* Y2GaAl3 [Pmm2]: r²SCAN imaginary part of the interband dielectric function at 0.5 eV 11, imaginary part of the interband dielectric function at 0.75 eV 19, imaginary part of the interband dielectric function at 1 eV 26, imaginary part of the interband dielectric function at 1.25 eV 25, imaginary part of the interband dielectric function at 1.5 eV 22, imaginary part of the interband dielectric function at 2 eV 22
* Al3Au2Y [P6/mmm]: r²SCAN wavelength at the reflectance minimum 550 nm, reflectance at the dip minimum 57 %
* Ga2InZn2 [P4/mbm]: r²SCAN zinc 3d density of states at the Fermi energy per eV per zinc atom 0.012, indium 5s density of states at the Fermi energy per eV per indium atom 0.15, indium 5p density of states at the Fermi energy per eV per indium atom 0.33, gallium 4s density of states at the Fermi energy per eV per gallium atom 0.12, gallium 4p density of states at the Fermi energy per eV per gallium atom 0.41
* Cl5K2OTc [Pnma]: r2SCAN+rVV10 main component V_zz of the EFG tensor at K 0.75 ×10²¹ V/m², EFG asymmetry parameter η at the K site 0.58, magnitude of C_Q(K) 1.10 MHz, position of the highest-frequency peak in the potassium NQR spectrum 0.579 MHz, main component V_zz of the EFG tensor at Tc 23.0 ×10²¹ V/m², EFG asymmetry parameter η at the Tc site 0.00
* Cu5Pd5Y2 [Pmmm]: r²SCAN real part of the dielectric constant at a wavelength of 633 nm -7.8, ε″(633 nm) 23
* FHSr [P4/nmm]: r²SCAN conduction-band effective mass 0.70 m₀
* C17H13F3O2S [P-1]: r2SCAN+rVV10 effective mass of holes at 13° to the b-axis 14 m₀, hole mass 19° off [101] 25 m₀, m_h* (20° from a*) 34 m₀
* Li2O3Ta [C2/m]: r2SCAN+SOC valence-band spin splitting 0.00 meV, valence-band spin-splitting coefficient α 0.00 eV Å, conduction-band spin splitting 0.00 meV, linear spin-splitting coefficient of the conduction band 0.00 eV Å
* Br6K2LaLi [P2_1/c]: r2SCAN+rVV10 E(VB) − E(VB−1) 0.00 eV
* CsRbGeCl4 [I4mm]: r2SCAN+rVV10 average Cs Bader charge 0.87 e, average Rb Bader charge 0.88 e, average Ge Bader charge 1.17 e, average Cl Bader charge -0.73 e
* Au4Mg3Pd [P4/mmm]: r²SCAN σ_abs/V for a small spherical nanoparticle in water at λ = 400–700 nm 20 μm²/μm³, σ_abs/V for a small spherical nanoparticle in water at λ = 700–1350 nm 2.6 μm²/μm³
* RbNiPO4 [R-3]: HSE computed VBM–CBM gap 5.39 eV
* TiTaPdCu [P4mm]: r²SCAN imaginary part of the interband dielectric function at 0.5 eV 23, imaginary part of the interband dielectric function at 0.75 eV 22, imaginary part of the interband dielectric function at 1 eV 25, imaginary part of the interband dielectric function at 1.25 eV 26, imaginary part of the interband dielectric function at 1.5 eV 34, imaginary part of the interband dielectric function at 2 eV 28
* AsC2GeTi4 [P-6m2]: r²SCAN main component V_zz of the EFG tensor at Ge -22.0 ×10²¹ V/m², EFG asymmetry parameter η at the Ge site 0.00, magnitude of C_Q(Ge) 104 MHz, position of the highest-frequency peak in the germanium NQR spectrum 17.4 MHz, main component V_zz of the EFG tensor at C 0.14 ×10²¹ V/m², EFG asymmetry parameter η at the C site 0.00
* N6Sc5Zr [C2/m]: r²SCAN average Sc Bader charge 1.84 e, average Zr Bader charge 2.22 e, average N Bader charge -1.91 e
* Cl8LiNa2Np [P2/m]: r2SCAN+rVV10 magnetic moment per atom 0.17 μB/atom